Calculated properties

When Mo(N(CH3)2)4 adsorbed on Mo(321) precovered with 3.0 N(CH3)2 per nm² (1.67 nm² cell) is calculated with r2SCAN+rVV10//rev-vdW-DF2 (remark: a rough estimate, and no saddle), the energy to press the molecule through the layer, relative to the gas is 0.76 eV.
When Al(N(CH3)2)3 adsorbed on Al/Ni-terminated NiAl(110) precovered with 2.4 acac per nm² (1.64 nm² cell, acac: acetylacetonate) is calculated with rev-vdW-DF2 (remark: a rough estimate, and no saddle), the energy to press the molecule through the layer, relative to the gas is 0.27 eV.
When Ti(N(CH3)2)2Cl2 adsorbed on Al-terminated γ-TiAl(110) precovered with 7.3 CH3 per nm² (1.37 nm² cell) is calculated with r2SCAN+rVV10//rev-vdW-DF2 (remark: the slab's lower magnetic state isn't used; a rough estimate, and no saddle; the path's top lies elsewhere), the energy to press the molecule through the layer, relative to the gas is 0.88 eV.
We ran RPBE//rev-vdW-DF2 on Si$_3$H$_8$ adsorbed on Si-terminated Mo$_3$Si(110) precovered with 7.4 Br per nm² (1.35 nm² cell) (remark: a rough estimate, and no saddle) and found that its energy to press the molecule through the layer, relative to the gas is 2.41 eV.
When Ir(CH$_2$CHCH$_2$)$_3$* on CH$_2$CHCH$_2$-precovered Ir(211), 2.2 CH$_2$CHCH$_2$ nm⁻² (1.82 nm² cell) is calculated with optB88-vdW//rev-vdW-DF2 (remark: a rough estimate, and no saddle; the path's top lies elsewhere), the energy to press the molecule through the layer, relative to the gas is 0.91 eV.
We ran r2SCAN+rVV10//rev-vdW-DF2 on TaI5 adsorbed on Si-terminated TaSi2(10-12) precovered with 3.9 N(CH3)2 per nm² (1.53 nm² cell) (remark: a rough estimate, and no saddle) and found that its energy to press the molecule through the layer, relative to the gas is 1.39 eV.
When Cl-precovered (8.2 nm⁻²), Al-terminated θ-CuAl$_2$(001) with adsorbed Al(C$_2$H$_5$)$_3$ (1.46 nm² cell) is calculated with rev-vdW-DF2 (remark: a rough estimate, and no saddle), the energy to press the molecule through the layer, relative to the gas is 0.21 eV.
We ran RPBE//rev-vdW-DF2 on Ti(N(CH3)2)2Cl2 adsorbed on Al-terminated Al3Ti(110) precovered with 2.9 CH3CH(CH2)CH3 per nm² (1.4 nm² cell) (remark: the search may have missed a lower arrangement of the layer; a rough estimate, and no saddle; the path's top lies elsewhere) and found that its energy to press the molecule through the layer, relative to the gas is 3.11 eV.
When Ni(CH$_2$CHCH$_2$)$_2$ adsorbed on Si-terminated NiSi$_2$(111) precovered with 7.8 Cl per nm² (1.15 nm² cell) is calculated with optB88-vdW//rev-vdW-DF2 (remark: a rough estimate, and no saddle; the path's top lies elsewhere), the energy to press the molecule through the layer, relative to the gas is 1.66 eV.
We ran r2SCAN+rVV10//rev-vdW-DF2 on SiH3N(CH3)2 adsorbed on Ni/Si-terminated NiSi(111) precovered with 1.9 Me-amd per nm² (1.54 nm² cell, Me-amd: N,N'-dimethylacetamidinate) (remark: the search may have missed a lower arrangement of the layer; a rough estimate, and no saddle) and found that its energy to press the molecule through the layer, relative to the gas is 0.25 eV.
When Si2H6 adsorbed on Si-terminated C54-TiSi2(111) precovered with 5.9 I per nm² (1.36 nm² cell) is calculated with rev-vdW-DF2 (remark: the layer has a lower arrangement that the search missed; a rough estimate, and no saddle), the energy to press the molecule through the layer, relative to the gas is 0.19 eV.